Calculated properties

Compound & System & Theory & Remark & Result \\
\hline
N at the Σ13 (31-40)[0001] symmetric tilt grain boundary in hcp Ru & one solute atom per 0.83 nm² & r2SCAN & not checked against measurements; the host has moments that may be an artifact & FS segregation energy with the solute in its most stable site on either fracture surface, interstitial site in bulk Ru as zero (negative = bound) -2.70 eV \\
H at the coincidence boundary between Ru (0001) and hexagonal wurtzite AlN (000-1) terminated by N & 1 solute per 0.76 nm², 4:3 surface unit cell match, twist angle 30°, AlN strain 0.5% and 0.5% & r2SCAN & not checked against measurements; an idealized interface, with no sites tried inside the AlN & surface segregation energy of an interstitial solute from bulk Ru onto the Ru fracture surface (< 0 when bound) -0.95 eV \\